Simulation summary

In2TeS, free-standing 2D crystal; GGA-PBEsol (remark: doubtful); ionization potential (IP): 5.74 eV
SnS2 in I-42d, (110) surface, 6.1 Å film; HSE06@PBE; ionization potential (IP): 7.13 eV; vs expt.: SnS2 (P-3m1): ionisation energy 6.44 eV (single crystal, 300 K, slight surface contamination, possible band bending, XPS)
(110)-oriented chalcopyrite CdSiAs2 surface, film 8.5 angstroms in thickness; GGA-PBEsol; ionization potential (IP): 5.14 eV
SnBeS2 in Cm, sheet, 2 layers; PBE+D3(BJ) (remark: doubtful); ionization potential (IP): 5.95 eV
GaInO3 in R-3, (0001) surface, 14.1 Å film; DFT-LDA; ionization potential (IP): 6.55 eV
(11-20)-oriented CeSrO3 surface in P3m1, film 3.9 angstroms in thickness; GGA-PBE; ionization potential (IP): 4.46 eV
(0001)-oriented alpha-quartz SiO2 surface, film 9.1 angstroms in thickness; r2SCAN+D4; ionization potential (IP): 8.73 eV; vs expt.: SiO2 (amorphous): ionisation energy 9.4 eV
Nb2LiNaBr12 in Pc, free-standing 2D crystal, 2 monolayers; r2SCAN+rVV10 (remark: doubtful); ionization potential (IP): 6.91 eV